First-principles data

With rev-vdW-DF2, we obtain for a (010) film of PbGeO4 (about 10 Å thick ({110} on the underlying tetragonal axes), with S for the outermost O) a calculated band gap E_g of 0.00 eV.
With PBEsol, we obtain for the tetragonal HfO2 (1 0 0) surface (7.1 Å thick layer) a height difference between the highest and lowest nuclei in the film of 5.613 Å.
Calculations on a sheet of 2H-WSSe (number of layers: 2) with vdW-DF-cx (remark: doubtful) yield an IP of 4.48 eV.
Calculations on MgZnTe2 (P-4m2) with PBE+D3 yield a hole effective mass (harmonic mean over directions) of 0.297 mₑ and a formation energy referenced to the F-43m phases of ZnTe and MgTe of 14.55 meV atom⁻¹.
With vdW-DF-cx, we obtain for a Mg substitutional on Cd in CdCl2 (#12) (1/12 substitution) (remark: doubtful: it includes the strain energy of another functional's geometry) a substitution energy of -2.44 eV.
Calculations on the (110) surface of MgNi2Ga (Fm-3m) (4.1 Å film) with r2SCAN yield a surface formation energy of 1.19 J/m².
Calculations on a Ge substitutional on Al in FeAl2B6 (#166) (25% Ge doping) with PBE yield a unit cell dimension a of 5.198 Å, a c lattice constant of 9.779 Å, an average bond length at the dopant site (12 nearest neighbors) of 2.434 Å and a change in average atomic volume of 3.317 %.
Calculations on a sheet of GeSb2Se2Te2 (#160) (thickness 1 layer) with r2SCAN (remark: doubtful: it includes the strain energy of another functional's geometry) yield an E_f of -0.12 eV atom⁻¹.
With PET-MAD-S 1.6 (machine-learned potential), we obtain for SrInSn (P63/mmc) an atomic volume of 31.6 Å³ per atom.
Calculations on a neutral Sr vacancy in SrAlSi (P-6m2) (24-atom cell, from the pure elements) with PBE (remark: doubtful: it includes the strain energy of another functional's geometry) yield a defect formation energy of 2.61 eV.
Calculations on the AlH3 (0 1 0) surface (#58) (7.3 Å thick layer) with SCAN (remark: doubtful: the cells may differ in a second way, such as a distortion that only some of them made, so their differences needn't come from the stated change) yield an IP of 7.42 eV.
With LDA, we obtain for IrSbTe (#29) (remark: doubtful: it includes the strain energy of another functional's geometry) an E_f of -0.40 eV atom⁻¹.
With r2SCAN+rVV10, we obtain for a sheet of TaTi2Se6 (#12) (thickness 1 layer) an average distance from each atom to its closest neighbor of 2.553 Å, a vertical distance between the top and bottom atoms of 3.155 Å, a unit cell dimension a of 3.526 Å and a cell length b of 18.34 Å.
With PBEsol, we obtain for MoZn7 (#225) a unit cell dimension a of 7.674 Å.
With r2SCAN, we obtain for ordered Mg0.2Zn0.8Te (#160) an E_f of -0.65 eV atom⁻¹.
Calculations on the Ag (0 0 1) surface (6.2 Å thick layer) with LDA yield a DOS within ~0.2 eV of E_F of 0.366 states/eV per atom.
Calculations on NbCu (#194) with PBEsol yield a unit cell dimension a of 3.976 Å, a c lattice constant of 4.663 Å, a theoretical density of 8.138 g/cm³, an average distance from each atom to its closest neighbor of 2.453 Å and a shortest interatomic distance d_min of 2.331 Å.
Calculations on the NaBaP (10-10) surface (#189) (6.8 Å thick layer) with r2SCAN+D3(BJ)-ATM yield a calculated minimum direct band gap of 0.848 eV.
With MACE-MPA-0 (machine-learned potential), we obtain for a C substitutional on N (next to 3 Si) in ordered Ge1.5Si1.5N4 (#174) (1/16 substitution) a substitution energy of 2.80 eV.
With PBEsol, we obtain for a neutral Ta antisite on the W site (site 1 of 3) in TaW3Se8 (#25) (relative to the pure elements, supercell of 24 atoms) (remark: doubtful: it includes the strain energy of another functional's geometry) a defect formation energy of -0.75 eV.
With HSE06@PBE, we obtain for Te substituting for Se in GeSiS2Se2 (P1) (1 in 12) a calculated width of the largest electronic gap close to E_F of 2.320 eV and a calculated HOMO-LUMO gap of 2.320 eV.
With PBEsol, we obtain for NaZnF3 (#221) (remark: doubtful) a hole effective mass (harmonic mean over directions) of 1.202 mₑ.
Calculations on LiNbO3-type LiOsO3 (#161) with SevenNet-0 (machine-learned potential) yield an E_f of -1.36 eV atom⁻¹.
Calculations on the NaAuTe (11-20) surface (#194) (4.7 Å thick layer) with MS2 yield an IP of 3.79 eV.
With PBEsol, we obtain for the Rh3Si2 (0001) surface (#164) (10.1 Å thick layer) a work function Φ of 4.64 eV.
With PBE, we obtain for the hexagonal LuSi2 (11-20) surface (4.1 Å thick layer) a DOS within ~0.2 eV of E_F of 0.766 states/eV per atom.
With MACE-MPA-0 (machine-learned potential), we obtain for the MgSnSSe (11-20) surface (#160) (3.9 Å thick layer) a surface formation energy of 0.16 J/m².
Calculations on Pb substituting for In (site 2 of 3) in In3Al2P4As (Cm) (1 in 9) with PBE (remark: doubtful) yield a total spin magnetic moment of the cell of 0.290 μB and a highest spin magnetic moment among all atomic sites of 0.032 μB.
With PBE, we obtain for B2AsSb (#115) a unit cell dimension a of 3.568 Å and a c lattice constant of 5.069 Å.
Calculations on the Cu3Al (1 0 0) surface (#59) (8.5 Å thick layer) with revPBE yield a DOS within ~0.2 eV of E_F of 0.396 states/eV per atom.
Calculations on a (11-20) film of AlBN2 (about 8 Å thick ({110} on the underlying cubic axes), with Sb for the outermost Al) with PBEsol yield an electron affinity χ of 2.66 eV.
Calculations on CuAlSe2 (#38) with PBE (remark: doubtful: it includes the strain energy of another functional's geometry) yield an E_f of -0.35 eV atom⁻¹.